formula; space group; case; experimental value; method; remark; result
SrGa2H2; P-3m1; -; -; optB88-vdW; doubtful: it includes the strain energy of another functional's geometry; formation enthalpy -0.47 eV per atom
MgFeTe2; P-4m2, no. 115; -; -; revPBE; "not the ground state; without LO-TO splitting"; highest optical phonon frequency at Γ 256 cm⁻¹
antifluorite K2SnCl6; -; -; -; MS2; -; computed Eg (direct) 2.972 eV
WSTe; R3m; R3m order with 55% unlike pairs; -; vdW-DF-C09; doubtful: it includes the strain energy of another functional's geometry; total energy with respect to the R3m configuration with 40% unlike-atom pairs -19.26 meV per atom
Cd5HgSe3Te3; Cm; -; -; r2SCAN; -; average volume per atom 32.1 Å^3/atom
FeTaP2Br2; P-6m2, no. 187; -; -; PBE+D3(BJ); -; average volume per atom 18.1 Å^3/atom
HfNiSi4; R-3m; -; -; PBEsol; -; average volume per atom 15.2 Å^3/atom
tetragonal perovskite BaTiO3; -; at the lattice parameters of PbTiO3; -; PBEsol; doubtful; lowest zone-centre optic mode frequency (negative when imaginary) 171.8 cm⁻¹
Si3C2Ge; I-4m2, no. 119; -; -; revPBE; -; DOS near EF (about ±0.2 eV) 0.204 states/eV per atom
Zn2SSe; R3m, no. 160; -; -; LDA; -; formation enthalpy -0.71 eV per atom
Ga2PAs; P-4m2; +1.5% shear strain between [110] and [001]; GaP0.5As0.5 (alloy, F-43m): smallest direct gap = 2.04 eV (polycrystal, 1e+17 carriers per cm³, 300 K, electroreflectance); PW91; -; computed Eg (direct) 0.754 eV
HfZr3N4; Pm-3m, no. 221; -; -; PBEsol; -; "DOS near EF (about ±0.2 eV) 0.322 states/eV per atom; arithmetic mean of the Voigt and Reuss shear moduli 165.0 GPa; isotropic Young's modulus in the Voigt–Reuss–Hill (VRH) scheme 412.7 GPa; elastic stiffness coefficient c11 615.6 GPa; elastic stiffness coefficient c12 105.8 GPa; elastic stiffness coefficient c44 122.4 GPa"
ScTiCu2; P4/mmm, no. 123; -; -; PBEsol; -; average volume per atom 15.3 Å^3/atom
Mn3CoNi4; Cmmm, no. 65; +0.8% (001) biaxial strain; -; MEAM (force field); doubtful: it relaxed to a cell whose proportions differ from the given one's by over 8%; "strain energy 1.347 meV per atom; mean in-plane stress σ∥ (positive = tensile) 2.327 GPa"
BN; P-6m2; +0.75% shear strain between [1-100] and [0001]; -; rev-vdW-DF2; -; "strain energy 0.009 meV per atom; shear component of the stress tensor 0.047 GPa"
MgGeZnO3; P3m1; -; -; MACE-MPA-0 (machine-learned potential); without LO-TO splitting; highest optical phonon frequency at Γ 561 cm⁻¹